RPBE gives a lone Bi adatom on stepped Ti(0001) at the B step (triangular microfacet) (remark: the same calculation in r2SCAN+rVV10 missed its lab check on barriers) a hopping activation energy on the upper side of the step, on the terrace of 0.022 eV, a migration barrier along the step bottom, by hopping of 0.144 eV, a step-descent barrier by hopping, from the upper step edge of 0.761 eV, an additional step-edge barrier for hopping down, taken as descent saddle energy minus terrace saddle energy of 0.707 eV, a descent saddle-point energy for the exchange mechanism, relative to the upper-edge adsorption site of 0.092 eV and an Ehrlich–Schwöbel barrier via atomic exchange (saddle-point energy at the step minus that on the terrace) of 0.039 eV.
r2SCAN with HSE06 band edges gives interstitial C in luzonite Ga3AlAs4 [P-43m] (an ordered alloy) (remark: a lower state may be missing; such peaks were too low in GaN) an Eem (radiative h⁺ capture, initial charge -1) of 0.69 eV.